compound; symmetry; system; method; remark; result
AsSe2; C2; -; Boltzmann equation in r²SCAN+rVV10; relaxed again to a volume 8% smaller than its try's; mean relative spectral width of the phonon modes at 300 K from Boltzmann transport theory at the r²SCAN level 2.27 %
Sc4TiN5; I4/mmm, No. 139; -; r²SCAN+rVV10; -; formation energy -2.20 eV atom⁻¹
Co3Al2Si3O12; Ia-3d; -; r²SCAN+U; without LO-TO splitting; maximum zone-center phonon frequency (no LO-TO splitting) 1039 cm^-1
BaCo2(PO4)2; P-3, No. 147; gap: own, wavelength: 589, thickness: 500; r²SCAN+U with independent particles and r²SCAN+U's gap, at long wavelengths; -; "long-wavelength refractive index (IPA) 1.658; Δn(ω→0) in the IPA 0.015"
Ag2SiTe2Se; Cmc21; -; r²SCAN+rVV10; -; formation energy -0.12 eV atom⁻¹
Sc2GeTe4; C2/m; temperature: 300; DFT-HSE06; -; "BTE-calculated κ_latt in the direction of easiest heat flow at 300 K (DFT-HSE06) 1.43 W/(m·K); isotopically pure mean κL at 300 K (HSE06, BTE) 1.10 W/(m·K); Γ_4ph/Γ_total of heat-carrying phonons (HSE06, 300 K) 17.92 %; thermal-conductivity-weighted median phonon mean free path at 300 K from HSE06 BTE calculations 12.3 nm; κL along a at 300 K (HSE06, BTE) 0.81 W/(m·K); κph,b (300 K, HSE06 BTE) 1.43 W/(m·K)"
In6Se7; P21/m, No. 11; -; r²SCAN, without spin-orbit coupling, averaged at 300 K, over all directions; -; average effective mass of holes 0.44 m₀
ordered Mg0.75Zn0.25S; P-43m, No. 215; -; HSE06, without spin-orbit coupling; -; calculated absorber energy bandgap (Eg) in the photodiode 4.10 eV